DFT results

## amorphous InGaZnO4 quenched at 3 K/ps, interstitial H (charge 0; as H on metal; nearest metals Zn at 1.8 Å, Ga at 2.1 Å, Ga at 2.4 Å, Ga at 2.6 Å and Ga at 3.3 Å)
HSE06 on r²SCAN geometries results
remark: not checked against measurements; a learned potential made the glass; the structure isn't a minimum in HSE06; this form is never the stable one in HSE06
square root of the second central moment of the full EPR spectrum due to In, Ga and H hyperfine interactions: 19.2 mT
RMS field spread σ_B of the whole In, Ga and H EPR hyperfine pattern about its center of gravity (largest single-nucleus contribution excluded): 5.2 mT
spin participation ratio (as a fraction of a cell of about 170 atoms): 0.032